tetragonal SrCaO$_2$ in P4/mmm, no. 123 / PBE (remark: doubtful: it includes the strain energy of another functional's geometry) / E$_f$: -2.80 eV/atom
trigonal Mo$_2$SSe$_3$ in P-3m1, no. 164 / r2SCAN (remark: doubtful: it includes the strain energy of another functional's geometry) / E$_f$: -0.79 eV/atom
PbGe3S2Se2 in Imm2 / PBE / E$_f$: -0.27 eV/atom
monoclinic Ta$_3$VSe$_{10}$ in Pm, no. 6 / revPBE / E$_f$: -0.36 eV/atom
hexagonal LaInGa in P-6m2, no. 187 / PBE (remark: doubtful: it includes the strain energy of another functional's geometry) / E$_f$: -0.55 eV/atom
trigonal Sn$_2$GeC in P3m1, no. 156 / LDA (remark: doubtful: it includes the strain energy of another functional's geometry) / E$_f$: 0.70 eV/atom
monoclinic TaNbN$_2$ in Cm, no. 8 / MACE-MPA-0 (machine-learned potential) / E$_f$: -1.09 eV/atom
orthorhombic Ca$_2$TiSnO$_6$ in Amm2, no. 38 / r2SCAN (remark: doubtful: it includes the strain energy of another functional's geometry) / E$_f$: -2.90 eV/atom
tetragonal CsLiZnF$_4$ in P4/mmm, no. 123 / PBE / E$_f$: -2.49 eV/atom
tetragonal PbZnTiO$_4$ in I4mm, no. 107 / MACE-MPA-0 (machine-learned potential) (remark: doubtful: it includes the strain energy of another functional's geometry) / E$_f$: -1.74 eV/atom
rhombohedral CaZnO$_2$ in R3m, no. 160 / SevenNet-l3i5 (machine-learned potential) / E$_f$: -2.03 eV/atom
trigonal Pb$_4$HgSnS$_6$ in P-3m1, no. 164 / PET-OMat-S (machine-learned potential) / E$_f$: -0.42 eV/atom